Calculated properties

crystal	symmetry	method	max. abs. magnetic moment per Mo atom (within atomic spheres) [Bohr magnetons]
AcMo(PO4)2	P-3	hybrid DFT (HSE06)	1.76